{"compound": "non-crystalline InGaZnO₄", "system": "one Kr atom, at one cell's bottleneck, in a ring of 3 Ga, 2 In, 1 Zn and 6 O atoms, centred 0.95 Å from the nearest atom of the undisturbed glass, closest contact Kr to Zn 2.45 Å, at the transition state", "method": "r²SCAN+rVV10", "remark": "a learned potential made the glass; bonds of the glass change; one of the path's saddles is unconfirmed, so the barrier may be too low; a lower path may be missing", "harmonic wavenumber of the guest with the glass held still (highest mode) [cm-1]": 220, "harmonic wavenumber of the guest with the glass held still (2nd highest mode) [cm-1]": 150}
{"compound": "tetragonal (P42/nmc) ZrO2 with Al on 6.25% of the cation sites and Ta on 6.25% of the cation sites", "system": "clamped to the polar phase's (001) plane at -2% biaxial strain, in its own lowest orientation, one quasi-random Zr28Al2Ta2O64 cell", "method": "HSE06 on r²SCAN+rVV10 geometries", "remark": "not checked against measurements", "highest filled level relative to the polar Pca21 film's (aligned at the anions) [eV]": -0.08, "lowest empty level relative to the polar Pca21 film's (aligned at the anions) [eV]": 0.02}
{"compound": "atomic N adsorbed on AlN(0001), with three F for every four top Al atoms", "system": "θ = 1.00 nm⁻²", "method": "RPBE-D3//r²SCAN+rVV10", "remark": "not checked against measurements; the slab has an unscreened polarization field; a bond of the surface opens", "adsorption energy (negative if bound) [eV]": -2.36, "adsorption energy (against half a free N2 molecule) [eV]": 2.69}
{"compound": "Ge(111) with one F bonded to every outermost Ge atom", "system": "etch step (*Ge)3GeF + MeOH(g) → (*Ge)3Ge(OCH3) + HF(g) (MeOH replacing F), simulation cell with a 1.25 nm² cross-section parallel to the surface", "method": "r²SCAN+rVV10", "remark": "not checked against measurements", "adsorption energy before reaction (negative if bound) [eV]": -0.69, "reaction energy (from the separated reactants to the separated products) [eV]": -0.04, "reaction energy (from the separated reactants to the adsorbed products, before desorption) [eV]": -0.56, "desorption energy of the gaseous product [eV]": 0.52}